DFT results

KNaSi2O5 in P21/c
functional: r²SCAN
K root mean square displacement (1D RMSD) at 0 K: 0.064 Å
Na root mean square displacement (1D RMSD) at 0 K: 0.064 Å
Si root mean square displacement (1D RMSD) at 0 K: 0.043 Å
O root mean square displacement (1D RMSD) at 0 K: 0.061 Å

monoclinic manganese chromium oxide Mn2CrO4 in C2/c
functional: r2SCAN+U
Mn root mean square displacement (1D RMSD) at 0 K: 0.040 Å
Cr root mean square displacement (1D RMSD) at 0 K: 0.037 Å
O root mean square displacement (1D RMSD) at 0 K: 0.053 Å

tetragonal Zr3Ni4Sb2As2 in I-42m
functional: r²SCAN
Zr root mean square displacement (1D RMSD) at 0 K: 0.034 Å
Ni root mean square displacement (1D RMSD) at 0 K: 0.041 Å
Sb root mean square displacement (1D RMSD) at 0 K: 0.032 Å
As root mean square displacement (1D RMSD) at 0 K: 0.039 Å

ScV2Ga4 in I4/mmm
functional: r²SCAN
Sc root mean square displacement (1D RMSD) at 0 K: 0.048 Å
V root mean square displacement (1D RMSD) at 0 K: 0.040 Å
Ga root mean square displacement (1D RMSD) at 0 K: 0.041 Å

Sr3Ga3Ge2NbO14 in P321
functional: r²SCAN
Sr root mean square displacement (1D RMSD) at 0 K: 0.041 Å
Ga root mean square displacement (1D RMSD) at 0 K: 0.038 Å
Ge root mean square displacement (1D RMSD) at 0 K: 0.037 Å
Nb root mean square displacement (1D RMSD) at 0 K: 0.034 Å
O root mean square displacement (1D RMSD) at 0 K: 0.059 Å

RbHoO2 in R-3m
functional: r²SCAN
Rb root mean square displacement (1D RMSD) at 0 K: 0.046 Å
Ho root mean square displacement (1D RMSD) at 0 K: 0.030 Å
O root mean square displacement (1D RMSD) at 0 K: 0.057 Å

rutile MgF2 in P42/mnm
functional: r²SCAN
Mg root mean square displacement (1D RMSD) at 0 K: 0.050 Å
F root mean square displacement (1D RMSD) at 0 K: 0.059 Å

triclinic FrCmCl4 in P-1
functional: r2SCAN+rVV10
Fr root mean square displacement (1D RMSD) at 0 K: 0.045 Å
per-axis r.m.s. atomic displacement of Cm at T = 0 K: 0.036 Å
Cl root mean square displacement (1D RMSD) at 0 K: 0.063 Å

orthorhombic Ba2Sb2O7 in Imma
functional: r²SCAN
Ba root mean square displacement (1D RMSD) at 0 K: 0.038 Å
Sb root mean square displacement (1D RMSD) at 0 K: 0.029 Å
O root mean square displacement (1D RMSD) at 0 K: 0.057 Å

orthorhombic hafnium oxide HfO2 in Pmn21
functional: r²SCAN
Hf root mean square displacement (1D RMSD) at 0 K: 0.027 Å
O root mean square displacement (1D RMSD) at 0 K: 0.052 Å

orthorhombic La2(SeO3)3 in Pnma
functional: r²SCAN
La root mean square displacement (1D RMSD) at 0 K: 0.035 Å
Se root mean square displacement (1D RMSD) at 0 K: 0.040 Å
O root mean square displacement (1D RMSD) at 0 K: 0.065 Å

orthorhombic BaSrMgAsP in Cmc21
functional: r2SCAN+rVV10
Ba root mean square displacement (1D RMSD) at 0 K: 0.041 Å
Sr root mean square displacement (1D RMSD) at 0 K: 0.043 Å
Mg root mean square displacement (1D RMSD) at 0 K: 0.059 Å
As root mean square displacement (1D RMSD) at 0 K: 0.043 Å
P root mean square displacement (1D RMSD) at 0 K: 0.054 Å

cubic Hg3Te2Cl2 in I213
functional: r2SCAN+rVV10
Hg root mean square displacement (1D RMSD) at 0 K: 0.051 Å
Te root mean square displacement (1D RMSD) at 0 K: 0.043 Å
Cl root mean square displacement (1D RMSD) at 0 K: 0.070 Å

tetragonal Sr2CuGaO3S in P4/nmm
functional: r²SCAN
Sr root mean square displacement (1D RMSD) at 0 K: 0.039 Å
Cu root mean square displacement (1D RMSD) at 0 K: 0.055 Å
Ga root mean square displacement (1D RMSD) at 0 K: 0.036 Å
O root mean square displacement (1D RMSD) at 0 K: 0.059 Å
S root mean square displacement (1D RMSD) at 0 K: 0.051 Å

NiPtO4 in Cmmm
functional: r2SCAN+U
Ni root mean square displacement (1D RMSD) at 0 K: 0.036 Å
Pt root mean square displacement (1D RMSD) at 0 K: 0.024 Å
O root mean square displacement (1D RMSD) at 0 K: 0.052 Å

Ca2HoTaO6 in P21/c
functional: r²SCAN
Ca root mean square displacement (1D RMSD) at 0 K: 0.049 Å
Ho root mean square displacement (1D RMSD) at 0 K: 0.030 Å
Ta root mean square displacement (1D RMSD) at 0 K: 0.027 Å
O root mean square displacement (1D RMSD) at 0 K: 0.058 Å

orthorhombic LiTiO(AsO4) in Pnma
functional: r²SCAN
Li root mean square displacement (1D RMSD) at 0 K: 0.101 Å
Ti root mean square displacement (1D RMSD) at 0 K: 0.039 Å
As root mean square displacement (1D RMSD) at 0 K: 0.034 Å
O root mean square displacement (1D RMSD) at 0 K: 0.060 Å

monoclinic gold rhodium sulfide AuRhS2 in C2/c
functional: r²SCAN
Au root mean square displacement (1D RMSD) at 0 K: 0.038 Å
Rh root mean square displacement (1D RMSD) at 0 K: 0.032 Å
S root mean square displacement (1D RMSD) at 0 K: 0.044 Å

Ta6Co16Si7 in Fm-3m
functional: r²SCAN
Ta root mean square displacement (1D RMSD) at 0 K: 0.029 Å
Co root mean square displacement (1D RMSD) at 0 K: 0.036 Å
Si root mean square displacement (1D RMSD) at 0 K: 0.043 Å

SiSe2 in P21/c
functional: r2SCAN+rVV10
Si root mean square displacement (1D RMSD) at 0 K: 0.052 Å
Se root mean square displacement (1D RMSD) at 0 K: 0.050 Å

BaCO3 in R3m
functional: r²SCAN
Ba root mean square displacement (1D RMSD) at 0 K: 0.038 Å
C root mean square displacement (1D RMSD) at 0 K: 0.055 Å
O root mean square displacement (1D RMSD) at 0 K: 0.067 Å

LaPN2 in C2/c
functional: r²SCAN
La root mean square displacement (1D RMSD) at 0 K: 0.035 Å
P root mean square displacement (1D RMSD) at 0 K: 0.054 Å
N root mean square displacement (1D RMSD) at 0 K: 0.063 Å

orthorhombic sodium nickel oxide Na2NiO2 in Cmc21
functional: r2SCAN+U
Na root mean square displacement (1D RMSD) at 0 K: 0.062 Å
Ni root mean square displacement (1D RMSD) at 0 K: 0.038 Å
O root mean square displacement (1D RMSD) at 0 K: 0.057 Å

orthorhombic potassium strontium vanadium oxide KSrVO4 in P212121
functional: r²SCAN
K root mean square displacement (1D RMSD) at 0 K: 0.059 Å
Sr root mean square displacement (1D RMSD) at 0 K: 0.041 Å
V root mean square displacement (1D RMSD) at 0 K: 0.039 Å
O root mean square displacement (1D RMSD) at 0 K: 0.066 Å